## ordered Si₀.₃₇₅Ge₀.₆₂₅ [Amm2]
hybrid DFT (HSE06) results
average volume per atom: 22 Å³/atom

## Zn₃Mg₃S₂Se₂Te₂ [C2]
hybrid DFT (HSE06) results
theoretical density: 4.053 g/cm3
mean distance to the closest neighbouring atom: 2.495 Å
lattice constant a: 5.912 Å
lattice constant b: 17.50 Å
c-axis lattice parameter: 5.913 Å
lattice angle β of the conventional cell: 90.23 °

## Ta3CuAl2 [Pm]
HSE12+SOC results
calculated energy gap: 0.0 eV

## Na2YSbSe4 [P2/m]
TASK results
directionally averaged hole effective mass (harmonic mean): 0.490 m_0

## AgBC₄P₂N₂ [Cmm2]
hybrid DFT (HSE06) results
calculated energy gap: 4.4 eV

## GaInO₃ [R3c], +1.5% (0001) biaxial strain, out-of-plane dimension fixed
DFT (r2SCAN) results
mean distance to the closest neighbouring atom: 1.991 Å
minimum first-shell distance around O: 1.954 Å
maximum distance from O to its first-shell neighbors: 2.258 Å

## LuAcNa₂Te₄ [P2/m]
hybrid DFT (HSE06) results
calculated energy gap: 2.1 eV

## Ta2TiNi [P4mm], on the lattice of Zr2TiNi
WC results
calculated energy gap: 0.0 eV

## MoWTaP₃ [R3]
PET-OMat-S (machine-learned potential) results
lowest zone-centre optic mode frequency (negative when imaginary): 145.7 cm-1

## Ba2AuP [Fm-3m]
DFT (r2SCAN) results
average volume per atom: 31 Å³/atom

## InZnIrZr [F4̄3m]
DFT (PBEsol) results
average volume per atom: 17 Å³/atom

## zinc(II) oxide [P6₃mc], biaxially strained by -1% in the (112̄0) plane
DFT-LDA results
calculated energy gap: 0.9 eV
measured: unstrained ZnO (phase not stated): band gap = 3.37 eV (intrinsic ZnO)